Simulation summary

1. Ba2N6BrF (Pm): PET-MAD-S 1.6 (machine-learned potential) ΔEf -1.22 eV atom⁻¹
2. Nb2Re2STe7 (#156): HSE06 (remark: doubtful: it includes the strain energy of another functional's geometry) ΔEf -0.30 eV atom⁻¹